Calculated properties

Formula, System, Method, Remark, Initial-state term of ΔEB(O 1s) relative to O bonded to O in gaseous O₃ [eV]
(101) surface of α-cristobalite SiO₂ with a single-silanol density of 4.9 nm⁻², "O atom (in C5H15N2O3Sn; bonded to O and Sn) of the adsorbed product of the step O-SnMe(NMe2)2* + O3 → O-Sn(NMe2)2(OOOMe)* (earlier: SnMe(NMe2)3 binds at O-H and loses NMe2 as HNMe2), 0.61 nm⁻² coverage", r²SCAN ΔSCF on r²SCAN+rVV10 geometries, not checked against measurements; the product may have lower forms, -1.27